DFT results

1. excess oxygen atom in a-Ta₇₅Si₂₅, mean over cells, most stable site half filled in equilibrium with ideal triplet O2 gas: PBEsol on rescaled r2SCAN geometries (remark: not checked against measurements; the glass itself settled at a site, which makes this unsure; a learned potential made the glass) log10 of the gas pressure in bar at 25 °C -126.1, log10 of the gas pressure in bar at 100 °C -98.8, log10 of the gas pressure in bar at 400 °C -50.6
2. excess oxygen atom in a-Ta₄N, mean over cells, most stable site half filled in equilibrium with ideal triplet O2 gas: RPBE on rescaled r2SCAN geometries (remark: not checked against measurements; a most stable site has a host atom moved to another place, and a lower one may have been missed; a learned potential made the glass) log10 of the gas pressure in bar at 25 °C -111.5, log10 of the gas pressure in bar at 100 °C -87.2, log10 of the gas pressure in bar at 400 °C -44.1
3. excess fluorine atom in a-TiSi, mean over cells, most stable site half filled in equilibrium with ideal F2 gas: r2SCAN meta-GGA (remark: not checked against measurements; a site's energy may be too low, if the glass itself settled; a most stable site has a host atom moved to another place, and a lower one may have been missed; a learned potential made the glass) log10 of the gas pressure in bar at 25 °C -102.5, log10 of the gas pressure in bar at 100 °C -80.1, log10 of the gas pressure in bar at 400 °C -40.6
4. an extra F atom in amorphous WSi2, mean over cells, most stable site half filled in equilibrium with ideal F2 gas: RPBE on rescaled r2SCAN geometries (remark: not checked against measurements; a cell of the glass isn't fully settled; a most stable site has a host atom moved to another place, and a lower one may have been missed; a learned potential made the glass) log10 of the gas pressure in bar at 25 °C -61.0, log10 of the gas pressure in bar at 100 °C -47.0, log10 of the gas pressure in bar at 400 °C -22.4